DFT results

compound	symmetry	system	method	AMSET thermopower at 300 K for 10¹⁹ cm⁻³ hole doping [uV/K]	maximum p-type power factor at 300 K from AMSET [μW/(cm K²)]	maximum p-type power factor along the best axis at 300 K from AMSET [μW/(cm K²)]	ratio of the maximum p-type power factor along the best axis to the worst-axis power factor at the same carrier concentration (AMSET, 300 K)	p-type zT_max at 300 K for an assumed κ_lat
rhombohedral Cs2NaNi3RhTe6	R-3m	temperature: 300, bands: hse06, carriers: holes, doping: 19	AMSET without the carriers' screening of phonons (r2SCAN's bands fitted to HSE06's, without spin-orbit coupling)	448	24.3	34.8	10.3	0.56
trigonal CsCu3O2 (cesium copper oxide)	P-3m1	temperature: 300, bands: hse06, carriers: holes, doping: 19	AMSET without the carriers' screening of phonons (r2SCAN's bands fitted to HSE06's, with spin-orbit coupling)	371	3.3	5.1	1000	0.08